DFT results

Within Boltzmann equation in the hybrid HSE06, La4Sn3 (I-43d, cubic) is found to have a mean width of the phonons, as a share of their frequency, in HSE06 at 300 K of 1.1 %.

Within Boltzmann equation in the hybrid HSE06, Mn3(AsO4)2 (P21/c) is found to have a mean width of the phonons, as a share of their frequency, in HSE06 at 300 K of 15.5 %.

Li3PaO4 (I4/mmm) was studied in Boltzmann equation in the hybrid HSE06, where its mean width of the phonons, as a share of their frequency, in HSE06 at 300 K equals 51.6 %.

Within Boltzmann equation in the hybrid HSE06, Y2ZrO5 (P21/c) (temperature: 300) is found to have a mean width of the phonons, as a share of their frequency, in HSE06 at 300 K of 8.7 %.